| Crystal | Symmetry | Functional | Remark | Result |
|---|---|---|---|---|
| Ba2 Ir1 Se6 Ta1 | Pnnm | r2SCAN+rVV10 | - | E_f -1.37 eV per atom |
| Gd1 Pd1 Si1 | P-6m2 | r2SCAN | - | volume 19.8 Å3/atom |
| Ca4SbAsO | I4mm | r2SCAN+rVV10 | without LO-TO splitting | ω_max(Γ) 390 1/cm |
| Cu1 Fe1 O5 P1 | C2/c | PBEsol | - | E_f -1.51 eV per atom |
| Ni3 Si1 Ta2 | P63/mmc | PBE | - | E_f -0.47 eV per atom |
| LaPtSb | P63mc | r2SCAN+rVV10 | - | volume 26.0 Å3/atom |
| ThIn | I41/amd | PBEsol | - | calculated density 10.43 g/cm^3; D(E_F) 1.20 per eV per atom |
| Br1 F1 Se1 | P21 | r2SCAN+D4 | - | E_f -0.60 eV per atom |
| F6 K1 Mo1 | P42/mcm | PBE | - | calculated electronic band gap 0.22 eV |
| Mn4FeRu | Cmmm | r2SCAN | - | calculated density 7.76 g/cm^3; energy above the convex hull of competing phases 58 meV atom⁻¹; cohesive energy E_c 4.02 eV per atom; D(E_F) 0.49 per eV per atom |
| Ag1 Lu17 O32 Sr6 | P1 | HSE06 | - | volume 13.8 Å3/atom |
| Ac1 Cd1 Rb1 Te3 | Cmcm | r2SCAN | - | first-step O2 uptake by mass 2.0 % |